At the DFT (LDA) level, C14 ScMn₂ (#194) shows a volume of 13 Å³ per atom.
At the SevenNet-0 (machine-learned potential) level, Ba₂SnPbO₆ (#123) shows a shear modulus (Hill average) of 68.95 GPa, a Young's modulus (Hill average) of 172.4 GPa, an elastic constant C11 of 206.8 GPa, an elastic constant C12 of 79.52 GPa, an elastic constant C13 of 60.57 GPa and an elastic constant C33 of 220.7 GPa.
At the rSCAN level, GeTiO₄ (#65) shows a theoretical band gap of 1.6 eV.
According to DFT-HSE06, NaY₂FeO₆ (#148) (uniaxial [0001] strain of +3%, laterally clamped) has a net moment of 0.3 μB per atom.